Calculated properties

compound  symmetry  system  method  remark  result
hexagonal Y₃Rh₃In₂  P6₃/mcm  Sn_In, 1 of 8 replaced  GGA-PBEsol  -  density of states N(E) averaged over approximately E_F ± 0.4 eV 0.656 states/eV per atom
tetragonal La₂Rh₄AuAs₃  P4̄m2  neutral Rhᵢ, 30-atom supercell  WC  doubtful: the average over energy may be far from the value at the Fermi level itself, and can even change the other way  density of states N(E) averaged over approximately E_F ± 0.4 eV 0.571 states/eV per atom
tetragonal Ti₂PtSi₂  P4/mbm  neutral Ti_Pt, 30-atom supercell  r²SCAN+SOC  -  density of states N(E) averaged over approximately E_F ± 0.4 eV 0.585 states/eV per atom
hexagonal Mg₃RuRh₂Sn₃  P6̄2m  -  BEEF-vdW  -  density of states N(E) averaged over approximately E_F ± 0.4 eV 0.495 states/eV per atom
rhombohedral CoNi₂CuAl₄  R3̄m  neutral Al_Ni, 32-atom supercell  r²SCAN-L  -  density of states N(E) averaged over approximately E_F ± 0.4 eV 0.386 states/eV per atom
PdTe2  P-3m1  Cd substituting for Pd, 5.56% Cd  HSE  -  density of states N(E) averaged over approximately E_F ± 0.4 eV 0.378 states/eV per atom
tetragonal La₂PdAu₃Ge₄  P4̄m2  Al_Ge (site 2 of 3), 1 of 16 replaced  r²SCAN  -  density of states N(E) averaged over approximately E_F ± 0.4 eV 0.409 states/eV per atom
hexagonal TiMnGaC  P6₃mc  -  HSE  -  density of states N(E) averaged over approximately E_F ± 0.4 eV 0.394 states/eV per atom; spin polarisation near the Fermi level 38.31 %
rhombohedral PdCu₆  R3̄m  -  DFT-LDA  -  density of states N(E) averaged over approximately E_F ± 0.4 eV 0.302 states/eV per atom
rhombohedral TaNb₅C₃  R3  neutral Nb_Ta, 36-atom supercell  r²SCAN  doubtful: the average over energy may be far from the value at the Fermi level itself, and can even change the other way  density of states N(E) averaged over approximately E_F ± 0.4 eV 0.380 states/eV per atom
tetragonal Pd₄AuIn₃  P4/mmm  neutral V_In (site 3 of 3), 32-atom supercell  r²SCAN  -  density of states N(E) averaged over approximately E_F ± 0.4 eV 0.370 states/eV per atom
tetragonal CaY₂SnN  P4/mmm  neutral Nᵢ, 30-atom supercell  GGA-PBEsol  -  density of states N(E) averaged over approximately E_F ± 0.4 eV 0.367 states/eV per atom
tetragonal SrZn₂GeSi  I4mm  neutral Ge_Si, 25-atom supercell  HSE  -  density of states N(E) averaged over approximately E_F ± 0.4 eV 0.160 states/eV per atom
L12 PdCu₃  -  Nb_Pd, 1 of 8 replaced  r²SCAN+SOC  -  density of states N(E) averaged over approximately E_F ± 0.4 eV 0.418 states/eV per atom
Ca2Ag5Zn2  P4/mmm  neutral Ag vacancy (next to 2 Zn), 36-atom cell  r²SCAN+SOC  -  density of states N(E) averaged over approximately E_F ± 0.4 eV 0.379 states/eV per atom
SrIr2In9  P6/mmm  -  HSE  -  density of states N(E) averaged over approximately E_F ± 0.4 eV 0.207 states/eV per atom
NiPo  P63/mmc  Au substituting for Ni, 1 in 16  r²SCAN  -  density of states N(E) averaged over approximately E_F ± 0.4 eV 0.614 states/eV per atom
tetragonal Mg₅Pd₄In₄  I4/m  -  r²SCAN  -  density of states N(E) averaged over approximately E_F ± 0.4 eV 0.276 states/eV per atom
HfZrTaS₆  -  As_S (next to 1 Hf and 2 Zr) in a sheet, 1 of 18 replaced  r²SCAN  doubtful  density of states N(E) averaged over approximately E_F ± 0.4 eV 0.305 states/eV per atom
Zr3GaC  Cmcm  -  HSE  -  density of states N(E) averaged over approximately E_F ± 0.4 eV 0.485 states/eV per atom
trigonal Hf₅TiC₂N₄  P3̄m1  neutral V_Hf (site 3 of 3), 36-atom supercell  GGA-PBEsol  -  density of states N(E) averaged over approximately E_F ± 0.4 eV 0.236 states/eV per atom
monoclinic TaMoCuAl₈  Cm  -  r²SCAN  doubtful: the average over energy may be far from the value at the Fermi level itself, and can even change the other way  density of states N(E) averaged over approximately E_F ± 0.4 eV 0.224 states/eV per atom
L12 Fe3Ga  Pm-3m  Ni substituting for Ga, 1 in 8  r²SCAN  -  density of states N(E) averaged over approximately E_F ± 0.4 eV 0.566 states/eV per atom; spin polarisation near the Fermi level -54.66 %; total spin magnetic moment of the cell 60.6 μB; maximum spin magnetic moment on a single atom 2.681 μB
trigonal Au₂Zn₃  P3̄m1  -  GGA-PBEsol  -  density of states N(E) averaged over approximately E_F ± 0.4 eV 0.329 states/eV per atom
NiSO  P4/nmm  -  AM05  -  density of states N(E) averaged over approximately E_F ± 0.4 eV 0.845 states/eV per atom
tetragonal TiW₂Al₅  P4/mmm  -  r²SCAN+SOC  -  density of states N(E) averaged over approximately E_F ± 0.4 eV 0.564 states/eV per atom
tetragonal Sr₂MgAu₄Ge₃  P4̄m2  neutral Mg_Au (site 3 of 3), 30-atom supercell  HSE03  -  density of states N(E) averaged over approximately E_F ± 0.4 eV 0.360 states/eV per atom
Sc2Se  P63/mmc  -  rVV10  -  density of states N(E) averaged over approximately E_F ± 0.4 eV 1.339 states/eV per atom
hexagonal Li₂IrSi₃  P6₃/mmc  neutral Si_Li, 36-atom supercell  r²SCAN+rVV10  -  density of states N(E) averaged over approximately E_F ± 0.4 eV 0.180 states/eV per atom
tetragonal YbRu₂Si₂  I4/mmm  neutral V_Si, 25-atom supercell  revTPSS  -  density of states N(E) averaged over approximately E_F ± 0.4 eV 0.600 states/eV per atom
rhombohedral Hf₄Ti₄C₅  R3m  P_C (site 3 of 3), 1 of 10 replaced  HISS  -  density of states N(E) averaged over approximately E_F ± 0.4 eV 0.296 states/eV per atom
Mg9LaY2  R-3m  -  HSEsol  -  density of states N(E) averaged over approximately E_F ± 0.4 eV 0.694 states/eV per atom